At the r2SCAN+U level, CuHg(SeO₃)₂ (P2₁/c) (remark: Some of its fitted couplings may be false, so none of these values can be relied on) shows an antiferromagnetic ordering temperature of 7.7 K, a TMF of 12 K, a paramagnetic Curie temperature θp of 3.5 K, a width of the magnon spectrum of 9.8 meV, a maximum spin-wave velocity of 1.9 km s⁻¹ and a lowest magnon velocity of 1.2 km s⁻¹.
At the r²SCAN level, Y₂MnPd₃Si₄ (P4̄m2) shows a net magnetization of 0.0 μ_B/atom.
According to HSE06, (C₂H₅N₄)(NO₃) (Cc) has a calculated VBM–CBM gap of 5.5 eV.
According to r²SCAN, CaMgAu₄ (P6/mmm) has a ρλ figure of merit along the worst transport axis of 21.6 ×10⁻¹⁶ Ω m².
At the r²SCAN level, Ta₂RhAl₃ (P6₃/mmc) shows a Fermi-level density of states of 0.56 per eV per atom.
At the r²SCAN level, NiPdCuSn (I4̄m2) shows an average Bader volume per Ni atom of 12.4 Å^3, an average Bader volume per Pd atom of 16.5 Å^3, an average Bader volume per Cu atom of 11.9 Å^3 and an average Bader volume per Sn atom of 15.9 Å^3.
According to r2SCAN+rVV10, Y₃SbAs₂ (P3̄m1) has a V/N of 26 Å^3/atom.
According to r²SCAN, brownmillerite barium indate has a number of 5p electrons per barium atom in filled states of 5.9, a Ba 5p-band center vs. VBM (occupied states) of -10.81 eV, a number of 5s electrons per indium atom in filled states of 0.6, an In 5s-band center vs. VBM (occupied states) of -5.08 eV, a number of 5p electrons per indium atom in filled states of 0.8 and an In 5p-band center vs. VBM (occupied states) of -3.00 eV.
At the r²SCAN level, LaMg₂Rh₂ (P4/mbm) shows an interband ε2 averaged over 800–2500 nm of 20.
At the r2SCAN+U level, La₂MgCrO₆ (P1̄) shows a formation enthalpy of -3.2 eV per atom.
At the r2SCAN+rVV10 level, La₄Bi₂O (I4/mmm) shows a mean Bader effective charge QB of La of 1.26 e, a mean Bader effective charge QB of Bi of -1.80 e and a mean Bader effective charge QB of O of -1.43 e.
According to r²SCAN, TiAl14 (P42/mnm) has an unscreened Drude plasma frequency ħω_p of 5.13 eV, a minimum Drude plasma frequency over polarization directions of 4.31 eV, a lowest volume plasmon energy Ep of 16.07 eV, a Q_LSP (−ε′/ε″) at 633 nm of 0.87, an absorptance averaged over the solar spectrum in the opaque limit of 19 % and a daylight transmittance of a 10 nm film of 8 %.